DFT results

formula	system	functional	remark	highest stable charge state q_max [e]
rhombohedral LaAlO3	N–vacancy complex (N_O–V_Al)	HSE	N_O–v_Al(+5) may not be converged; shallow levels aren't counted	5